compound; space group; case; method; e²qQ/h for ⁶⁹Ga [MHz]; site spin magnetisation (Voronoi-cell integration) [electrons]
indium gallium zinc oxide (InGaZnO4); P2/m, no. 10; rhodium at the gallium position, Ga and Zn ordered in rows, charge -1, spin 1/2, about Cs symmetry, nucleus: Ga with 5 O at 1.92 to 1.98 Å, 3.1 Å from the atom with the most spin; r²SCAN on HSE06 geometries; -12.7; 0.000